Simulation summary

## RuCuAl$_{4}$(100) in P4/nmm, tetragonal, slab thickness = 8.3 Å
WC results
remark: doubtful: it includes the strain energy of another functional's geometry
E$_{surf}$: 1.44 J/m2

## MgGeN2 in P3m1, (11-20) surface, 9.6 Å film
PET-OMat-S (machine-learned potential) results
E$_{surf}$: 1.06 J/m2

## Sn$_{3}$SeTe$_{2}$(010) in C2/m, monoclinic, slab thickness = 19.7 Å
MACE-MPA-0 (machine-learned potential) results
E$_{surf}$: 0.24 J/m2

## PdNi$_{2}$(11$\bar{2}$0) in P$\bar{3}$m1, trigonal, slab thickness = 4.0 Å
MEAM (force field) results
E$_{surf}$: 1.70 J/m2